TlFeF4 (P-62m) by r2SCAN+U+rVV10 → volume per atom 15.7 A^3/atom
ThCl2F2 (C2/m) by r2SCAN+rVV10 → theoretical direct band gap 4.48 eV
BeB3 (P-43m), non-spin-polarized by PBE → density ρ 2.56 g/cm³, cohesive energy Ec 5.42 eV atom⁻¹, Fermi-level density of states 0.11 per eV per atom
Ga-jadeite (NaGaSi2O6) by PBE → net spin moment 0.00 μB/atom
BaWSiN4 (I-4) by PBE → volume per atom 18.3 A^3/atom
Sr2Cu3O5 (Cmmm) by r2SCAN → largest site-resolved magnetic moment 0.50 μB, saturation magnetization 0.00 T
FeS2O7 (C2) by r2SCAN+U → volume per atom 12.5 A^3/atom
KBaFeRhO6 (F-43m) by r2SCAN+U → density ρ 5.74 g/cm³
AcCl2F (P63/mmc) by rev-vdW-DF2 → formation energy from the elements -3.23 eV atom⁻¹
shandite-type Rh3Pb2Se2 by r2SCAN → volume per atom 20.1 A^3/atom
beta-AuSe (C2/m) by r2SCAN+rVV10 → density ρ 9.78 g/cm³, energy relative to the most stable decomposition products -55 meV/atom, cohesive energy Ec 3.35 eV atom⁻¹
LiIO4 (Cmmm) by r2SCAN → density ρ 4.92 g/cm³, energy relative to the most stable decomposition products 176 meV/atom, cohesive energy Ec 3.03 eV atom⁻¹